According to HSE, CsRb4CuSb2 (R-3m) (+1.5% shear deformation between [0001] and [1-100]) has a mean nearest-neighbor separation of 3.285 Å, a shortest Cu nearest-neighbour distance of 2.510 Å and a distance from Cu to its farthest first-shell neighbor of 2.510 Å. At the HSE level, BaCaMnO4 (I4mm) (at the lattice parameters of BaSrMnO4) shows a mean nearest-neighbor separation of 2.082 Å and a mean distance d_avg of the 9 nearest atoms from the Ca site of 2.631 Å. At the r²SCAN level, Ba2PtO2F2 (I4/mmm) (-3.6% biaxial strain in (110), no Poisson relaxation) shows a mean nearest-neighbor separation of 2.337 Å, a shortest Ba nearest-neighbour distance of 2.563 Å and a distance from Ba to its farthest first-shell neighbor of 2.754 Å. According to GGA-PBEsol, CuAl5Se8 (F-43m) (at the lattice parameters of CuCr5Se8) has a mean nearest-neighbor separation of 2.390 Å and a first-shell ⟨d⟩ at the Al site of 2.499 Å. According to GGA-PBEsol, TmCsTe2 (R-3m) (on the lattice of TmTlTe2) has a mean nearest-neighbor separation of 3.082 Å and a mean distance d_avg of the 6 nearest atoms from the Cs site of 3.468 Å. According to GGA-PBEsol, SrCaFeN2 (C2/m) (at the lattice parameters of BaCaFeN2) has a mean nearest-neighbor separation of 2.078 Å and a mean distance d_avg of the 4 nearest atoms from the Sr site of 2.682 Å. At the r²SCAN level, Y3InS6 (Cmc21) (on the lattice of Bi3InS6) shows a mean nearest-neighbor separation of 2.622 Å and a mean distance d_avg of the 7 nearest atoms from the Y site of 2.901 Å. According to r²SCAN, Cs4KCuO2Te (P4/mmm) (at the lattice parameters of Cs4KCuO2Se) has a mean nearest-neighbor separation of 2.638 Å and a mean distance d_avg of the 12 nearest atoms from the Te site of 3.952 Å.